Simulation summary

formula	space group	system	method	remark	result
TiRhCoAl	Pmmm	-	PET-OMat-S (machine-learned potential)	without LO-TO splitting	highest Γ-point phonon frequency 355 cm^-1
GaScO3	#148	+0.75% [11-20] uniaxial strain	GGA-PBEsol	-	atomic volume 11 A^3/atom
Ga5P3Sb2	R3m	-	r²SCAN	-	crystallographic density D_x 4.835 g/cm³; nearest-neighbor distance averaged over all atoms 2.428 Å; a-axis lattice constant 4.049 Å; lattice constant c 49.71 Å; average of the 4 shortest interatomic distances from the Ga site 2.485 Å
vacancy-ordered double perovskite Rb2WCl6	#225	-	GGA-PBEsol	-	VRH Poisson's ratio 0.278; longitudinal wave speed c_L in a polycrystal 2.497 km s⁻¹; transverse elastic wave velocity in the polycrystal 1.385 km s⁻¹; Debye temperature Θ_D from the average sound velocity 154.0 K